First-principles data

We ran rev-vdW-DF2 on the elementary step SiClN(CH₃)₂* → N(CH₃)₂* + SiCl* on Ti₅Si₃(0001) with mixed Si/Ti termination (remark: not checked against measurements; the program warned about an electronic state) and found that its reaction energy with each species adsorbed separately is 0.22 eV. We ran ωB97M-V/SMD//B3LYP-D4 with no outer waters on TiO(C₂H₃O₂)₂(OH)₂²⁻ (aq) (distorted octahedral, singlet, ligand bound by 3 carboxyl O; ligand, in any protonation state: acetate) and found that its min. Wiberg BO for Ti–O(carboxyl) is 0.19, its largest Wiberg index of the Ti–O bonds to carboxyl donor atoms is 0.28, its WBI(Ti–O_oxo) is 1.76, its min. Ti–O(hydroxo) Wiberg bond order (WBO) is 0.74 and its largest Ti–O(hydroxo) Wiberg bond index is 0.81. We ran RPBE on r2SCAN geometries on bismuth diffusing by the vacancy mechanism in TaC [Fm-3m, no. 225] (Ta-site species + V_Ta pair, chemical-potential range cut off by elemental precipitation or spontaneous vacancies, stability against other compounds not imposed) (remark: the same calculation in r2SCAN missed its lab check; a saddle isn't fully relaxed; diffusion in real samples may be far faster) and found that its Ta-rich activation energy for diffusion via equilibrium vacancies is 7.12 eV and its C-rich activation energy for diffusion via equilibrium vacancies is 6.70 eV. We ran transition-state theory with Eckart tunneling on PW6B95-D3(BJ)//ωB97X-D3(BJ) on the gas-phase reaction WOClI₃ + HI → WOI₄ + HCl (remark: the same calculation in ωB97M-V missed its lab check on rates) and found that its log10 of the high-pressure-limit rate constant (cm³ molecule⁻¹ s⁻¹) at 100 °C is -19.1, its log10 of the high-pressure-limit rate constant (cm³ molecule⁻¹ s⁻¹) at 200 °C is -18.1, its log10 of the high-pressure-limit rate constant (cm³ molecule⁻¹ s⁻¹) at 300 °C is -17.4 and its log10 of the high-pressure-limit rate constant (cm³ molecule⁻¹ s⁻¹) at 400 °C is -16.9. When F⁻-induced Si–O bond scission in the SiO₂ model cluster Si(OSiH₃)(OH)₂-OSiH₃ in water (no extra explicit H2O, [etchant] = 1 M, associative mechanism) is calculated with ωB97M-V/SMD//B3LYP-D4 (remark: this method missed its lab check; with so few waters the separated reactants lie too high, so the etchant seems too reactive), the Gibbs free energy of the reactant complex relative to the separated reactants at 25 °C is -38.8 kJ/mol, the relative Gibbs energy of TS1 (Si-F formation, 25 °C, separated reactants taken as zero) is -27.0 kJ/mol, the ΔG(INT) vs. separated reactants (adduct, 25 °C) is -53.2 kJ/mol, the Gibbs free energy of TS2 (Si–O bond cleavage) relative to the separated reactants at 25 °C is -10.2 kJ/mol and the free energy of the product complex with respect to the isolated reactants at 25 °C is -33.6 kJ/mol. When polar Pca2₁ HfO₂ containing Na on 6.25% of cation sites together with compensating O-site vacancies on 4.69% of O sites (at zero stress, single quasirandom Hf₃₀Na₂O₆₁ supercell without domain walls, tensor axes: 1 long axis, 3 along P (P = 0 in fluorite)) is calculated with HSE (remark: not checked against measurements; the polar phase is strongly distorted), the elastic modulus C44 is 74 GPa, the elastic modulus C55 is 63 GPa and the elastic modulus C66 is 87 GPa. We ran HISS on copper on the silicon site in 3C-SiC [F-43m, no. 216] (overall spin moment 2 μB when the defect charge is +1, 3 μB when it is 0) (remark: the spin is unsure; such values missed their lab check) and found that its reorganisation energy λ for q = +1, starting at the q = 0 equilibrium geometry is 0.22 eV, its S (q = +1, from the q = 0 geometry) is 3.5, its ħΩ (charge +1, +1/0 configuration coordinate) is 51 meV, its reorganisation energy λ for q = 0, starting at the q = +1 equilibrium geometry is 0.24 eV, its S (q = 0, from the q = +1 geometry) is 3.6 and its ħΩ (charge 0, +1/0 configuration coordinate) is 54 meV. When the first transition structure for H₃O⁺-assisted scission of the Si-N bond of SiF₃-N(CH₃)₂, a molecular model of SiCN, by HF in water (3 further explicit waters, etchant at 1 mol/L, its parts already together, associative path; at this point: Si-F forms and 2 H transfers) is calculated with B3LYP-D4/C-PCM, the Si–N_LG distance (LG: leaving group) is 1.781 Å, the absolute value of the imaginary frequency is 43 cm^-1, the incipient Si–F bond length is 3.125 Å and the forming bond–leaving group bond angle is 82 °. When the recoil ejection of HfCl2 from the surface of initially bare monoclinic HfO2(-111), then modified (O replaced by 2 Cl: 0.8 per nm²) (kick along the outward normal to the group HfCl2 as a whole with ligands that it shared with its neighbours, which has 5 Hf-O and 3 Cl-Hf bonds to the surface and whose Hf lies 1.77 Å below the highest atom, 1.31 nm² cell at 0 K) is calculated with r²SCAN, the mean Bader charge on the bonded O neighbors before the kick is -1.30 e. When an O atom (bonded to 2 Ga and 1 Zn; 3.45 Å from the defect) at an O vacancy holding two H (charge +2; as one H on metal and a hydroxyl; the missing O was bonded to 2 Ga and 1 Zn; nearest metals Zn at 1.7 Å, Ga at 1.8 Å, Ga at 3.1 Å, Ga at 3.3 Å and Ga at 3.3 Å) in amorphous gallium-zinc oxide (2:1 Ga:Zn) is calculated with HSE06 on r2SCAN geometries (remark: such values missed their lab check; a learned potential made the glass; includes a lasting rearrangement of the glass), the C_Q (e²qQ/h) of ¹⁷O is 5.84 MHz. When the band of the rock of CH3 bonded to Si (the 2nd highest in wavenumber of 3 such; one mode per cell) at the reacting site after the step O-H* + O-SiMe2(NMe2)* → (O)2SiMe2* + HNMe2 (earlier: SiMe2(NMe2)2 binds at O-H and loses NMe2 as HNMe2) on amorphous SiO2 with 4.1 OH per nm² (1.5 nm² cell) is calculated with GGA-PBEsol (remark: such values missed their lab check in r2SCAN+rVV10; one small patch, and a learned potential made the glass; the product may have lower forms), the band position (harmonic approximation) is 718 cm^-1. When the reaction Ba* + 2 F* + NH3(g) → Ba vacancy + BaF2(NH3)(g) at a top Ba atom (originally bonded to 7 F) on BaF2(111) (1.48 nm² cell) is calculated with ωB97M-V//r2SCAN+rVV10 (remark: not checked against measurements), the total reaction energy per atom removed is 5.49 eV.